Relaxed structures from a DFT study of the reaction W(CO)5* → W(CO)4* + CO* (further dissociation; following W(CO)6 → W(CO)5* + CO*; the grafted W is bonded to four Cu of the surface) on bare Cu(111)

They can include metastable forms and reference structures, such as a clean host or a free molecule. Learned potentials proposed many of the starting structures, and made any amorphous part.

A slab (C6Cu64O6W), relaxed in r2SCAN+rVV10 with the first 32 atoms held:
77
Lattice="10.07 0 0 -5.035 8.7209 0 0 0 25" pbc="T T F"
Cu 0 1.454 6
Cu 2.518 1.454 6
Cu 5.035 1.454 6
Cu 7.553 1.454 6
Cu -1.259 3.634 6
Cu 1.259 3.634 6
Cu 3.776 3.634 6
Cu 6.294 3.634 6
Cu -2.517 5.814 6
Cu 0 5.814 6
Cu 2.517 5.814 6
Cu 5.035 5.814 6
Cu -3.776 7.994 6
Cu -1.259 7.994 6
Cu 1.259 7.994 6
Cu 3.776 7.994 6
Cu 1.259 0.727 8.056
Cu 3.776 0.727 8.056
Cu 6.294 0.727 8.056
Cu 8.811 0.727 8.056
Cu 0 2.907 8.056
Cu 2.517 2.907 8.056
Cu 5.035 2.907 8.056
Cu 7.552 2.907 8.056
Cu -1.259 5.087 8.056
Cu 1.259 5.087 8.056
Cu 3.776 5.087 8.056
Cu 6.294 5.087 8.056
Cu -2.518 7.267 8.056
Cu 0 7.267 8.056
Cu 2.518 7.267 8.056
Cu 5.035 7.267 8.056
Cu 0.003 0.003 10.073
Cu 2.502 0.001 10.11
Cu 5.028 0.02 10.119
Cu 8.812 2.143 10.05
Cu 1.234 2.199 10.144
Cu 3.769 2.187 10.089
Cu 6.285 2.187 10.098
Cu 0.008 4.381 10.068
Cu 5.03 4.357 10.099
Cu 7.513 4.374 10.077
Cu -1.27 6.539 10.105
Cu 3.779 6.548 10.108
Cu 1.263 6.552 10.078
Cu 2.532 8.713 10.111
Cu 2.507 4.341 10.157
Cu -3.758 6.547 10.154
Cu -1.286 3.576 11.95
Cu 2.505 1.466 12.112
Cu 7.545 1.451 12.121
Cu 2.52 5.831 12.14
Cu 5.033 5.81 12.118
Cu 0.034 5.877 12.103
Cu -1.267 8.005 12.136
Cu 1.264 8.018 12.126
Cu -0.031 1.462 12.216
Cu 5.023 1.454 12.201
Cu 3.761 3.645 12.198
Cu 6.309 3.627 12.218
Cu -3.771 7.999 12.197
Cu 3.768 7.988 12.205
Cu 1.184 3.673 12.317
Cu -2.469 5.773 12.298
C 4.997 2.902 13.616
C 5.036 8.694 13.616
W -0.815 4.497 14.224
C 0.936 3.533 14.654
C -2.534 5.508 14.654
O 0.007 0.017 14.776
O 5.031 2.926 14.777
O -3.432 6.044 15.146
C 0.058 6.025 15.094
O 1.854 3.038 15.154
O 0.574 6.932 15.582
C -1.355 3.543 15.887
O -1.678 2.974 16.828

A slab (C6Cu64O6W), relaxed in r2SCAN+rVV10 with the first 32 atoms held:
77
Lattice="10.07 0 0 -5.035 8.7209 0 0 0 25" pbc="T T F"
Cu 0 1.454 6
Cu 2.518 1.454 6
Cu 5.035 1.454 6
Cu 7.553 1.454 6
Cu -1.259 3.634 6
Cu 1.259 3.634 6
Cu 3.776 3.634 6
Cu 6.294 3.634 6
Cu -2.517 5.814 6
Cu 0 5.814 6
Cu 2.517 5.814 6
Cu 5.035 5.814 6
Cu -3.776 7.994 6
Cu -1.259 7.994 6
Cu 1.259 7.994 6
Cu 3.776 7.994 6
Cu 1.259 0.727 8.056
Cu 3.776 0.727 8.056
Cu 6.294 0.727 8.056
Cu 8.811 0.727 8.056
Cu 0 2.907 8.056
Cu 2.517 2.907 8.056
Cu 5.035 2.907 8.056
Cu 7.552 2.907 8.056
Cu -1.259 5.087 8.056
Cu 1.259 5.087 8.056
Cu 3.776 5.087 8.056
Cu 6.294 5.087 8.056
Cu -2.518 7.267 8.056
Cu 0 7.267 8.056
Cu 2.518 7.267 8.056
Cu 5.035 7.267 8.056
Cu 6.269 6.555 10.047
Cu -0.004 0.006 10.1
Cu 7.532 0.003 10.101
Cu -1.257 2.191 10.098
Cu 1.257 2.182 10.09
Cu 3.772 2.179 10.087
Cu 6.285 2.183 10.115
Cu 7.536 4.343 10.099
Cu -0.004 4.37 10.098
Cu 2.525 4.353 10.112
Cu 5.039 4.357 10.11
Cu -1.251 6.543 10.092
Cu 1.243 6.557 10.14
Cu 3.762 6.551 10.086
Cu -2.51 8.711 10.105
Cu 5.034 0.009 10.158
Cu -2.61 5.845 12.012
Cu 2.499 1.437 12.12
Cu 0.004 1.454 12.124
Cu 7.584 1.477 12.118
Cu 1.265 3.611 12.112
Cu 2.54 5.802 12.111
Cu 5.006 5.842 12.106
Cu -3.791 8.007 12.141
Cu 3.794 8.002 12.12
Cu 5.011 1.472 12.186
Cu -1.255 3.637 12.182
Cu 3.777 3.636 12.198
Cu 0.005 5.796 12.195
Cu -1.293 7.956 12.211
Cu 1.261 8.006 12.237
Cu 6.326 3.659 12.267
C 5.002 2.896 13.623
C 1.559 8.377 14.018
W -1.599 5.511 14.27
C 0.395 5.27 14.54
O 5 2.866 14.786
C 6.52 5.815 14.806
O 1.48 5.151 14.932
O 1.706 8.603 15.124
O 5.483 5.993 15.267
C -1.736 3.895 15.391
C -1.298 6.83 15.717
O 8.256 2.925 16.006
O -1.11 7.619 16.532

A slab (C6Cu64O6W), relaxed in r2SCAN+rVV10 with the first 32 atoms held:
77
Lattice="10.07 0 0 -5.035 8.7209 0 0 0 25" pbc="T T F"
Cu 0 1.454 6
Cu 2.518 1.454 6
Cu 5.035 1.454 6
Cu 7.553 1.454 6
Cu -1.259 3.634 6
Cu 1.259 3.634 6
Cu 3.776 3.634 6
Cu 6.294 3.634 6
Cu -2.517 5.814 6
Cu 0 5.814 6
Cu 2.517 5.814 6
Cu 5.035 5.814 6
Cu -3.776 7.994 6
Cu -1.259 7.994 6
Cu 1.259 7.994 6
Cu 3.776 7.994 6
Cu 1.259 0.727 8.056
Cu 3.776 0.727 8.056
Cu 6.294 0.727 8.056
Cu 8.811 0.727 8.056
Cu 0 2.907 8.056
Cu 2.517 2.907 8.056
Cu 5.035 2.907 8.056
Cu 7.552 2.907 8.056
Cu -1.259 5.087 8.056
Cu 1.259 5.087 8.056
Cu 3.776 5.087 8.056
Cu 6.294 5.087 8.056
Cu -2.518 7.267 8.056
Cu 0 7.267 8.056
Cu 2.518 7.267 8.056
Cu 5.035 7.267 8.056
Cu 2.496 0.013 10.066
Cu 5.044 0.017 10.119
Cu 10.058 0.014 10.113
Cu 1.241 2.19 10.091
Cu 3.775 2.187 10.095
Cu 6.285 2.191 10.091
Cu 8.8 2.19 10.094
Cu -0.005 4.334 10.055
Cu 5.033 4.365 10.095
Cu -3.758 6.531 10.127
Cu 3.768 6.533 10.101
Cu -1.274 6.552 10.068
Cu 1.271 6.555 10.069
Cu 2.493 8.706 10.128
Cu 2.509 4.346 10.152
Cu -2.515 4.371 10.186
Cu 0.009 5.771 11.974
Cu 7.536 1.433 12.099
Cu 2.49 1.467 12.092
Cu 5.037 5.836 12.123
Cu -3.8 8.003 12.131
Cu 3.765 7.983 12.128
Cu -1.319 8.06 12.072
Cu -0.017 1.434 12.181
Cu 5.023 1.457 12.178
Cu -1.255 3.621 12.236
Cu 1.245 3.641 12.239
Cu 3.768 3.647 12.214
Cu 6.294 3.644 12.199
Cu 2.503 5.812 12.17
Cu -2.452 5.855 12.33
Cu 1.202 7.953 12.288
C 0.004 2.784 13.64
C 5.034 2.903 13.612
W -0.454 6.811 14.229
C 1.194 7.951 14.62
C -2.172 5.794 14.673
O -0.003 2.768 14.802
O 5.051 2.858 14.773
C -1.431 8.309 15.032
O 2.038 8.585 15.094
O 6.988 5.302 15.19
O 3.016 0.475 15.475
C 0.108 5.968 15.944
O 0.442 5.462 16.917

A slab (C6Cu64O6W), relaxed in r2SCAN+rVV10 with the first 32 atoms held:
77
Lattice="10.07 0 0 -5.035 8.7209 0 0 0 25" pbc="T T F"
Cu 0 1.454 6
Cu 2.518 1.454 6
Cu 5.035 1.454 6
Cu 7.552 1.454 6
Cu -1.259 3.634 6
Cu 1.259 3.634 6
Cu 3.776 3.634 6
Cu 6.294 3.634 6
Cu -2.518 5.814 6
Cu 0 5.814 6
Cu 2.518 5.814 6
Cu 5.035 5.814 6
Cu -3.776 7.994 6
Cu -1.259 7.994 6
Cu 1.259 7.994 6
Cu 3.776 7.994 6
Cu 1.259 0.727 8.056
Cu 3.776 0.727 8.056
Cu 6.294 0.727 8.056
Cu 8.811 0.727 8.056
Cu 0 2.907 8.056
Cu 2.518 2.907 8.056
Cu 5.035 2.907 8.056
Cu 7.552 2.907 8.056
Cu -1.259 5.087 8.056
Cu 1.259 5.087 8.056
Cu 3.776 5.087 8.056
Cu 6.294 5.087 8.056
Cu -2.518 7.267 8.056
Cu 0 7.267 8.056
Cu 2.518 7.267 8.056
Cu 5.035 7.267 8.056
Cu 2.511 0.008 10.11
Cu 5.024 0.001 10.097
Cu 7.545 0.012 10.115
Cu 10.067 0.002 10.097
Cu 1.261 2.171 10.122
Cu 3.76 2.171 10.12
Cu 6.288 2.184 10.094
Cu 8.804 2.182 10.091
Cu 0.002 4.367 10.074
Cu 2.511 4.39 10.107
Cu 5.021 4.365 10.079
Cu 7.545 4.362 10.098
Cu -3.771 6.536 10.098
Cu -1.277 6.537 10.1
Cu 1.258 6.543 10.122
Cu 3.763 6.543 10.119
Cu -0.034 1.45 12.131
Cu 5.049 1.447 12.127
Cu -1.207 3.645 12.095
Cu 1.263 3.646 12.091
Cu 3.752 3.644 12.091
Cu 6.227 3.644 12.111
Cu -0.029 5.827 12.13
Cu 5.044 5.828 12.126
Cu -3.796 7.973 12.119
Cu -1.259 7.972 12.123
Cu 1.241 8.027 12.132
Cu 3.774 8.026 12.128
Cu 2.507 1.445 12.229
Cu 7.544 1.487 12.21
Cu -2.527 5.788 12.217
Cu 2.508 5.839 12.232
C 2.516 1.205 14.053
C 2.522 6.055 14.059
W 7.567 3.583 14.283
C -0.505 3.596 14.647
C 5.564 3.594 14.613
O 0.587 3.608 15.027
O 4.468 3.604 14.984
O 2.521 1.036 15.176
O 2.531 6.203 15.185
C 7.554 2.062 15.542
C -2.516 5.037 15.622
O 7.546 1.146 16.239
O -2.525 5.914 16.367
